DFT results

When Cu3VTe3Se in R3m is calculated with r2SCAN, averaged at 300 K, the mean hole mass is 0.483 mₑ.